{"formula": "Hf on the Si site near the interface of HfO2 on Si(001)", "case": "1.3 Å into the Si from interface 2, the lower (001) face of Si against HfO2, at a site bonded to 4 Si, Fermi level at the VBM of Si, against hcp Hf and Si", "xc": "HISS", "remark": "one site in one model; includes a wider rearrangement of the stack; not converged with the cell's size; its depth differs with its charge; a hybrid's energy for a metal is a doubtful reference; not checked against measurements", "formation energy (q = +2) [eV]": 0.69}
{"formula": "a Si vacancy near the interface of SiO2 on 4H-SiC(1-100)", "case": "1.9 Å into the 4H-SiC from interface 1, at a site bonded to 4 C, Fermi level at the VBM of 4H-SiC, against Si", "xc": "HISS", "remark": "one site in one model; the defect moves or rebonds away from this site; its rebonding leaves an atom further out short of a bond; not checked against measurements", "formation energy (q = +2) [eV]": 3.82, "formation energy (q = +1) [eV]": 5.11}
{"formula": "SiH3SiHSiH3 on Si-terminated IrSi(011) (cell axes b < a < c) pre-covered with 5.1 F/nm²", "case": "1.57 nm² cell", "xc": "optB88-vdW//rev-vdW-DF2", "remark": "the same calculation in rev-vdW-DF2 missed its lab check on clean surfaces; a bond is so stretched that an adsorbate may be little more than its pieces; an adsorbed state may be short-lived", "formation energy w.r.t. SiH4(g) + H2(g) [eV]": -1.74}
{"formula": "Ni(tmeda)(CH3)Cl adsorbed on Al-terminated Ni2Al3(10-11)", "case": "tmeda: tetramethylethylenediamine", "xc": "r2SCAN+rVV10//rev-vdW-DF2", "remark": "the same calculation in rev-vdW-DF2 missed its lab check; a bond is so stretched that an adsorbate may be little more than its pieces", "formation energy relative to Ni(s), CH4(g), NH3(g), HCl(g) and H2(g) [eV]": 2.81}
{"formula": "Cp adsorbed on Ir(111) precovered with 3.9 N per nm²", "case": "1.03 nm² cell", "xc": "r2SCAN+rVV10//rev-vdW-DF2", "remark": "the same calculation in rev-vdW-DF2 missed its lab check on clean surfaces", "formation energy w.r.t. CH4(g) + H2(g) [eV]": 4.50, "change in adsorption energy relative to the clean surface (positive = weaker binding) [eV]": 0.45}
{"formula": "CH2 adsorbed on CH2CHCH2-precovered Ru(0001) with 2.9 CH2CHCH2 per nm²", "case": "1.02 nm² cell", "xc": "rev-vdW-DF2", "remark": "this method missed its lab check on clean surfaces", "formation energy w.r.t. CH4(g) + H2(g) [eV]": 0.49, "change in adsorption energy relative to the clean surface (positive = weaker binding) [eV]": 0.08}
{"formula": "surface-bound CH3N(CH3)CHCH on aluminum-terminated NiAl(100)", "xc": "RPBE//rev-vdW-DF2", "remark": "the same calculation in rev-vdW-DF2 missed its lab check", "ΔE_form with CH4, NH3 and H2 gases as the energy reference [eV]": 4.04}
{"formula": "O interstitial near the interfaces of a HfO2/SiO2/Si(110) gate stack", "case": "2.3 Å into the amorphous HfO2 from interface 3, the second interface of SiO2 with HfO2, bonded to 3 Hf + 1 O at charge 0, bonded to 2 Hf at charge -2, Fermi level at the VBM of Si, against O2 molecules", "xc": "HISS", "remark": "one site in one model; not checked against measurements", "formation energy (q = 0) [eV]": 0.86}
{"formula": "Si vacancy near the Si2N2O/Si(001) interface", "case": "3.5 Å into the Si from interface 2, at a site bonded to 4 Si, Fermi level at the VBM of Si, against Si", "xc": "DFT (r2SCAN)", "remark": "one site in one model; includes a wider rearrangement of the stack; not checked against measurements", "formation energy (q = -2) [eV]": 3.79}
{"formula": "interstitial Fe in the Si4O5N2/Si(001) interface region", "case": "0.2 Å into the Si from interface 2, bonded to 1 N + 4 Si at charge +2, bonded to 1 N + 5 Si at charge -1, Fermi level at the VBM of Si, against bcc Fe", "xc": "hybrid DFT (HSE06)", "remark": "one site in one model; includes a wider rearrangement of the stack; not converged with the cell's size; a hybrid's energy for a metal is a doubtful reference; not checked against measurements", "formation energy (q = +2) [eV]": 2.25, "formation energy (q = -1) [eV]": 4.35}
{"formula": "RhCl2 adsorbed on Rh(211) precovered with 3.7 P per nm²", "case": "1.07 nm² cell", "xc": "optB88-vdW//rev-vdW-DF2", "remark": "the same calculation in rev-vdW-DF2 missed its lab check on clean surfaces", "formation energy relative to Rh(s), HCl(g) and H2(g) [eV]": -1.69, "change in adsorption energy relative to the clean surface (positive = weaker binding) [eV]": 0.79}
{"formula": "N on O's site near the interface of amorphous Al2O3 on amorphous InGaZn4O7", "case": "2.2 Å into the amorphous InGaZn4O7 from interface 1, at a site bonded to 4 Zn, Fermi level at the VBM of amorphous InGaZn4O7, against N2 molecules and O2 molecules", "xc": "DFT (r2SCAN)", "remark": "one site in one model; includes a wider rearrangement of the stack; not checked against measurements", "formation energy (q = +5) [eV]": 2.69, "formation energy (q = +4) [eV]": 2.95}
{"formula": "O_i in a melt-quenched a-InGaZnO4 model, dT/dt = -270 K/ps during the quench", "case": "at a site where it rests at charge 0 as a peroxide ion, with O bonded to Ga at 1.84 Å, Zn at 2.01 Å, and O bonded to In at 2.13 Å, Fermi level at the conduction band minimum, against ½O2", "xc": "HSE06 (relaxed in HSE06)", "remark": "a learned potential made the glass; not checked against measurements, and a related check on crystals missed; one site in one model", "defect formation energy, q = -2 [eV]": -1.23}
{"formula": "AlBrI3 on aluminum-terminated D0₂₃-structured ZrAl3(110)", "xc": "rev-vdW-DF2", "remark": "this method missed its lab check; some starts fell apart, so it may be short-lived", "E_f (vs. Al(s), HBr(g), HI(g), H2(g)) [eV]": -6.00}
{"formula": "atomic H adsorbed on Al-terminated RuAl(100) precovered with 2.5 (EtCp) per nm²", "case": "1.61 nm² cell", "xc": "r2SCAN+rVV10//rev-vdW-DF2", "remark": "the same calculation in rev-vdW-DF2 missed its lab check on clean surfaces; the layer rearranges into a higher form than its reference, and a lower one may exist; the search may have missed a lower arrangement of the layer", "ΔE_form, H2(g) reference [eV]": 0.35}
{"formula": "Ga on the As sublattice near the interface of an In0.5Ga0.5As film pseudomorphic to InP(001)", "case": "1.0 Å into the In0.5Ga0.5As from interface 1, at a site bonded to 1 Ga + 3 In, Fermi level at the VBM of In0.5Ga0.5As, against α-Ga and grey As", "xc": "HISS", "remark": "one site in one model; not converged with the cell's size; a hybrid's energy for a metal is a doubtful reference; not checked against measurements", "formation energy (q = +2) [eV]": 2.70, "formation energy (q = +1) [eV]": 2.41, "formation energy (q = 0) [eV]": 2.40}
{"formula": "F_O in amorphous In-Ga oxide (In:Ga = 1:1)", "case": "mean over sites, Fermi level at the conduction band minimum, against ½F2 and ½O2", "xc": "HISS", "remark": "a learned potential made the glass; not checked against measurements; some sites trap no further electrons", "defect formation energy, q = +1 [eV]": -0.41}
{"formula": "a Ga vacancy near the interface of Al2O3 on In0.5Ga0.5As(110)", "case": "5.0 Å into the In0.5Ga0.5As from interface 1, the upper (110) face of In0.5Ga0.5As against Al2O3, at a site bonded to 4 As, Fermi level at the VBM of In0.5Ga0.5As, against α-Ga", "xc": "DFT (r2SCAN)", "remark": "one site in one model; not checked against measurements", "formation energy (q = -1) [eV]": 3.19}
{"formula": "atomic H adsorbed on Si-terminated MnP-type RhSi(011) (axes b < a < c) precovered with 15.2 Si per nm²", "case": "1.58 nm² cell", "xc": "RPBE//rev-vdW-DF2", "remark": "the same calculation in rev-vdW-DF2 missed its lab check on clean surfaces", "ΔE_form, H2(g) reference [eV]": -0.43, "change in adsorption energy relative to the clean surface (positive = weaker binding) [eV]": -0.21}
{"formula": "Hf(cyclo[CCHCHCHCH])Cp(NH) adsorbed on Hf/N-terminated HfN(100)", "xc": "rev-vdW-DF2", "remark": "this method missed its lab check", "E_f (vs. Hf(s), CH4(g), NH3(g), H2(g)) [eV]": 6.75}
{"formula": "O-site N dopant in amorphous InGaZnO (In/Ga/Zn = 1/4/1)", "case": "at an O site originally bonded to Ga at 1.85 Å, Ga at 1.91 Å, Ga at 2.01 Å, Fermi level at the conduction band minimum, against ½N2 and ½O2", "xc": "DD-PBE0", "remark": "a learned potential made the glass; not checked against measurements, and a related check on crystals missed; one site in one model; includes a lasting rearrangement of the glass", "defect formation energy, q = -1 [eV]": 2.72}
{"formula": "Al(CH3)2 adsorbed on Al-terminated γ-TiAl(110) precovered with 17.5 Al per nm²", "case": "1.37 nm² cell", "xc": "r2SCAN+rVV10//rev-vdW-DF2", "remark": "the same calculation in rev-vdW-DF2 missed its lab check on clean surfaces; an adsorbed state may be short-lived; the slab's lower magnetic state isn't used", "formation energy relative to Al(s), CH4(g) and H2(g) [eV]": 0.92, "change in adsorption energy relative to the clean surface (positive = weaker binding) [eV]": 0.34}
{"formula": "O interstitial near the interface of SiO2 and Si0.75Ge0.25(110) strained to Si", "case": "1.8 Å into the Si0.75Ge0.25 from interface 1, bonded to 2 Si at charge 0, bonded to 2 Si at charge -2, Fermi level at the VBM of Si0.75Ge0.25, against O2 molecules", "xc": "DFT (r2SCAN)", "remark": "one site in one model; not checked against measurements", "formation energy (q = 0) [eV]": -3.19, "formation energy (q = -1) [eV]": -0.99, "formation energy (q = -2) [eV]": 0.05}
{"formula": "W vacancy (V_W) close to the interface between amorphous HfO2 and the underlying monolayer WSe2", "case": "3.2 Å into the monolayer WSe2 from interface 1, at a site bonded to 6 Se, Fermi level at the VBM of monolayer WSe2, against bcc W", "xc": "HSE06+D3(BJ)", "remark": "one site in one model; the carrier is trapped on other atoms nearby; not converged with the cell's size; a broken-symmetry spin state; a hybrid's energy for a metal is a doubtful reference; not checked against measurements", "formation energy (q = -4) [eV]": 9.09}